| formula | space group | functional | remark | mixing energy relative to Tl₂InTiCl₆ and K₂InTiCl₆ in the R-3 structure [meV atom⁻¹] |
|---|---|---|---|---|
| rhombohedral KTlInTiCl₆ | No. 146 | DFT (LDA) | doubtful: it includes the strain energy of another functional's geometry | 1.194 |